{"compound": "CsI₂", "space_group": "C2/m", "method": "PET-OMat-S (machine-learned potential)", "volume [Å³ per atom]": 58.9}
{"compound": "Nb₂CuGe", "space_group": "P4/mmm", "method": "MACE-MPA-0 (machine-learned potential)", "formation energy [eV per atom]": -0.16}
{"compound": "EuCuGe3", "space_group": "I4mm", "method": "MACE-MPA-0 (machine-learned potential)", "formation energy [eV per atom]": -0.36}
{"compound": "Cd₂HgZnTe₄", "space_group": "Pmm2", "method": "N12", "lowest optical phonon at the zone centre (negative if imaginary) [cm⁻¹]": 25.59}
{"compound": "LiScNiSi", "space_group": "F4̄3m", "system": "+2.4% biaxial strain in the (001) plane", "method": "DFT-HSE06", "calculated smallest direct gap [eV]": 1.272, "energy relative to the unstrained cell [meV/atom]": 9.884, "mean in-plane stress, positive in tension [GPa]": 4.862}
{"compound": "calcium hexafluorozirconate (CaZrF₆)", "space_group": "C2/m", "system": "on the lattice of CaTiF6", "method": "mBEEF", "calculated band gap [eV]": 7.78}
{"compound": "CaZnBr₂", "space_group": "R3̄m", "method": "DFT-PBEsol", "elastic constant C44 [GPa]": -0.53}
{"compound": "WIn2BiO8", "space_group": "Cmmm", "method": "DFT-PBEsol", "remark": "without LO-TO splitting", "highest zone-center phonon frequency [cm⁻¹]": 801}
{"compound": "WPt₂Ni", "space_group": "P4/mmm", "method": "PET-OMat-S (machine-learned potential)", "volume [Å³ per atom]": 14.5}
{"compound": "Mg₂Zn₃Se₄Te", "space_group": "R3m", "system": "-2.4% uniaxial strain along [1-100]", "method": "DFT-HSE06", "calculated smallest direct gap [eV]": 1.396, "energy relative to the unstrained cell [meV/atom]": 2.864, "uniaxial stress, positive in tension [GPa]": -1.466}
{"compound": "SrAlInSnO₆", "space_group": "R3", "system": "-2% biaxial strain in the (11-20) plane", "method": "DFT-r2SCAN", "lattice constant a [Å]": 5.247, "lattice constant c [Å]": 17.36, "density [g/cm³]": 5.266, "mean distance to the nearest neighbour [Å]": 2.018, "shortest distance from In to its first shell of neighbours [Å]": 2.077, "longest distance from In to its first shell of neighbours [Å]": 2.313}
{"compound": "AgNi₅", "space_group": "Cmmm", "method": "DFT-HSE06", "remark": "doubtful: the cell isn't fully relaxed", "density of states within about 0.4 eV of the Fermi level [states/eV per atom]": 0.283, "spin polarisation near the Fermi level [%]": -23.51, "largest spin moment on one atom [μB]": 1.051}
{"compound": "Mo2Pt3Ag3", "space_group": "Amm2", "method": "DFT-PBEsol", "remark": "doubtful", "resistivity at 300 K [μΩ cm]": 147.5}
{"compound": "Cu₆Ag₂Ge", "space_group": "Imm2", "method": "SevenNet-0 (machine-learned potential)", "shear modulus (Hill average) [GPa]": 26.87, "Young's modulus (Hill average) [GPa]": 74.71, "highest zone-centre vibration of the computed cell [cm⁻¹]": 204.8, "energy of mixing from Cu8Ge and Ag8Ge in the I4/mmm structure [meV/atom]": 49.56, "Poisson's ratio (Hill average)": 0.390, "longitudinal speed of sound in a polycrystal [km/s]": 4.082}
{"compound": "ordered AlP₀.₅Sb₀.₅", "space_group": "R3m", "system": "at 1 GPa", "method": "DFT-r2SCAN", "volume [Å³ per atom]": 24.4}
{"compound": "Cs₂SnGeF₂Br₄", "space_group": "Pm", "method": "PET-MAD-S 1.6+D3(BJ) (machine-learned potential)", "remark": "doubtful: the cell and its end members may not have kept one structure", "energy of mixing from CsSnFBr2 and CsGeFBr2 in the P21/m structure [meV/atom]": 0.026}